TaSi (space group Pnma), +0.5% axial strain in the [001] direction; hybrid DFT (HSE06); density of states within about 0.2 eV of the Fermi energy: 0.402 states/eV per atom; strain energy: 0.412 meV per atom; σ (uniaxial, tension positive): 1.752 GPa
Cu4AgTa (space group F-43m); hybrid DFT (HSE06); density of states within about 0.2 eV of the Fermi energy: 0.198 states/eV per atom; Hill-averaged shear modulus GH: 75.89 GPa; E_VRH: 196.4 GPa; single-crystal elastic constant C11: 244.8 GPa; single-crystal elastic constant C12: 115.7 GPa; single-crystal elastic constant C44: 84.58 GPa
PtIrBa2O6 (space group Fm-3m); DFT (LDA) (remark: not the ground state); density of states within about 0.2 eV of the Fermi energy: 0.889 states/eV per atom; spin polarization around the Fermi energy: -27.61 %; highest spin moment of any atom: 0.831 μB
Sr4SnP (space group P4/mmm); DFT (r2SCAN); density of states within about 0.2 eV of the Fermi energy: 0.410 states/eV per atom; Drude plasma energy ħω_p averaged over directions: 2.226 eV; in-plane Drude plasma frequency: 2.028 eV; ħω_p,c: 2.577 eV; direction-averaged ρλ: 41.09 10⁻¹⁶ Ω m²; basal-plane ρλ: 47.03 10⁻¹⁶ Ω m²
BaCa (space group Pmmn); DFT-PBEsol; density of states within about 0.2 eV of the Fermi energy: 1.311 states/eV per atom; mean carrier speed at the Fermi energy: 2.278 10⁵ m/s; Drude plasma energy ħω_p averaged over directions: 2.043 eV; direction-averaged ρλ: 31.17 10⁻¹⁶ Ω m²
AlScSr2O6 (space group Fm-3m), same cell size and shape as Sr2TiAlO6; rSCAN; density of states within about 0.2 eV of the Fermi energy: 0.751 states/eV per atom
Mo2Nb3 (space group I4/mmm); vdW-DF3-opt1; density of states within about 0.2 eV of the Fermi energy: 0.740 states/eV per atom
ScMgSi2 (space group P4/mmm), same cell size and shape as MgScGe2; AM05; density of states within about 0.2 eV of the Fermi energy: 0.494 states/eV per atom
PtCu2Al2 (space group Cm); r²SCAN+rVV10+SOC; density of states within about 0.2 eV of the Fermi energy: 0.252 states/eV per atom
In2AgAu (space group Pm); hybrid DFT (HSE06); density of states within about 0.2 eV of the Fermi energy: 0.280 states/eV per atom; mean carrier speed at the Fermi energy: 11.11 10⁵ m/s
RuTaSi (space group Cmcm); AM05; density of states within about 0.2 eV of the Fermi energy: 0.601 states/eV per atom
cubic antiperovskite AuCa3N, -2.4% axial strain in the [001] direction; DFT-PBEsol; density of states within about 0.2 eV of the Fermi energy: 0.500 states/eV per atom; strain energy: 4.623 meV per atom; σ (uniaxial, tension positive): -2.907 GPa
AlPt2Mo4Nb (space group P-4m2), same cell size and shape as NbMo4Pt2Cu; DFT (r2SCAN); density of states within about 0.2 eV of the Fermi energy: 0.782 states/eV per atom
AlW2Nb3 (space group P4/mmm), same cell size and shape as V3W2Al; hybrid DFT (HSE06); density of states within about 0.2 eV of the Fermi energy: 0.389 states/eV per atom
In5RuLa (space group P4/mmm); DFT (r2SCAN); density of states within about 0.2 eV of the Fermi energy: 0.402 states/eV per atom
RhYC2 (space group Amm2), +1% axial strain in the [010] direction; LDA+SOC; density of states within about 0.2 eV of the Fermi energy: 0.207 states/eV per atom
Nb2B (space group R3m); DFT-PBEsol; density of states within about 0.2 eV of the Fermi energy: 0.771 states/eV per atom; Drude plasma energy ħω_p averaged over directions: 3.946 eV; in-plane Drude plasma frequency: 4.667 eV; direction-averaged ρλ: 11.68 10⁻¹⁶ Ω m²; basal-plane ρλ: 8.661 10⁻¹⁶ Ω m²
Sn5Ge3Si2 (space group R3m); DFT (r2SCAN); density of states within about 0.2 eV of the Fermi energy: 0.097 states/eV per atom
Ga2NP (space group P3m1), +2.4% biaxial strain in the (10-10) plane; WC (remark: doubtful: the average over energy may be far from the value at the Fermi level itself, and can even change the other way); density of states within about 0.2 eV of the Fermi energy: 0.085 states/eV per atom
AgGaAl5 (space group P4/mmm); WC (remark: doubtful); density of states within about 0.2 eV of the Fermi energy: 0.380 states/eV per atom
Y3SbBi2 (space group P-3m1); r²SCAN+SOC; density of states within about 0.2 eV of the Fermi energy: 0.139 states/eV per atom
IrMnTaTi (space group F-43m); TPSS; density of states within about 0.2 eV of the Fermi energy: 1.052 states/eV per atom; mean carrier speed at the Fermi energy: 2.745 10⁵ m/s; highest spin moment of any atom: 0.008 μB
PtCuGa2 (space group I-4m2); hybrid DFT (HSE06); density of states within about 0.2 eV of the Fermi energy: 0.169 states/eV per atom; mean carrier speed at the Fermi energy: 10.89 10⁵ m/s; Hill-averaged shear modulus GH: 38.10 GPa; E_VRH: 105.2 GPa; single-crystal elastic constant C11: 214.7 GPa; single-crystal elastic constant C12: 127.3 GPa
AuPdSrSi2 (space group I-4m2); rev-vdW-DF2; density of states within about 0.2 eV of the Fermi energy: 0.447 states/eV per atom
Mo2Ti (space group Fmmm); vdW-DF2; density of states within about 0.2 eV of the Fermi energy: 1.129 states/eV per atom; mean carrier speed at the Fermi energy: 4.264 10⁵ m/s
ZrHf2Se2Te4 (space group P3m1), +1.6% axial strain in the [11-20] direction; r²SCAN+D3(BJ); density of states within about 0.2 eV of the Fermi energy: 0.140 states/eV per atom; strain energy: 1.988 meV per atom; σ (uniaxial, tension positive): 1.379 GPa
Sn2Ru2Ba (space group I4/mmm); DFT-PBEsol; density of states within about 0.2 eV of the Fermi energy: 0.447 states/eV per atom; Hill-averaged shear modulus GH: 35.24 GPa; E_VRH: 91.49 GPa; single-crystal elastic constant C11: 140.9 GPa; single-crystal elastic constant C12: 53.83 GPa; single-crystal elastic constant C13: 52.74 GPa
GaW4GeC2 (space group P-6m2); DFT (r2SCAN); density of states within about 0.2 eV of the Fermi energy: 0.442 states/eV per atom
Rh2MoTi3 (space group P4/mmm), same cell size and shape as Ti3MoCu2; DFT (LDA); density of states within about 0.2 eV of the Fermi energy: 0.718 states/eV per atom
NiCuTe (space group F-43m), -1% biaxial strain in the (001) plane; hybrid DFT (HSE06); density of states within about 0.2 eV of the Fermi energy: 0.388 states/eV per atom; mean carrier speed at the Fermi energy: 7.930 10⁵ m/s; strain energy: 0.594 meV per atom; average in-plane stress (tensile positive): -0.669 GPa
AgPt2Pd2Ca (space group Imm2); vdW-DF-cx+U; density of states within about 0.2 eV of the Fermi energy: 0.594 states/eV per atom
Bi (space group I4/mmm); DFT (r2SCAN) (remark: doubtful: it relaxed to a cell whose proportions differ from the given one's by over 8%); density of states within about 0.2 eV of the Fermi energy: 0.652 states/eV per atom; mean carrier speed at the Fermi energy: 13.59 10⁵ m/s